SevenNet-0 (machine-learned potential) gives the (11-20) surface of Co2NiCu in P3m1 (3.7 Å film) an E_surf of 2.13 J m-2.